Hf5AlC2 in P-6m2 / PBEsol / bulk modulus K 142 GPa
MgCdZn2Se4 in I-42m / PBEsol / bulk modulus K 56 GPa
ZnN6 in C2 / PET-OMat-S (machine-learned potential) / bulk modulus K 15 GPa
TiCoAl in I4mm / HSE06 / bulk modulus K 161 GPa